At the r2SCAN+rVV10 level, GeSbP [Pm] (remark: without LO-TO splitting) shows a highest phonon wavenumber at q = 0 (without LO–TO splitting) of 368 cm⁻¹. According to r2SCAN meta-GGA, Ba2Sn3O8 [C2/m] (remark: without LO-TO splitting) has a highest phonon wavenumber at q = 0 (without LO–TO splitting) of 619 cm⁻¹. According to r2SCAN+U+rVV10, FeSn2F6 [P-1] (remark: without LO-TO splitting) has a highest phonon wavenumber at q = 0 (without LO–TO splitting) of 414 cm⁻¹. At the r2SCAN+rVV10 level, K2NaBP2 [C2/m] (remark: without LO-TO splitting) shows a highest phonon wavenumber at q = 0 (without LO–TO splitting) of 1148 cm⁻¹. At the r2SCAN+rVV10 level, K2NaGaAs2 [Ibam] (remark: without LO-TO splitting) shows a highest phonon wavenumber at q = 0 (without LO–TO splitting) of 232 cm⁻¹. According to r2SCAN meta-GGA, Bi2ScGaO6 [P21/c] (remark: has imaginary modes; without LO-TO splitting) has a highest phonon wavenumber at q = 0 (without LO–TO splitting) of 642 cm⁻¹. According to r2SCAN+U, Sr3Mn2WO9 [P-3m1] (remark: has imaginary modes; without LO-TO splitting) has a highest phonon wavenumber at q = 0 (without LO–TO splitting) of 868 cm⁻¹. At the r2SCAN+rVV10 level, Ti3P2S8 [P-3m1] (remark: has imaginary modes; without LO-TO splitting) shows a highest phonon wavenumber at q = 0 (without LO–TO splitting) of 458 cm⁻¹.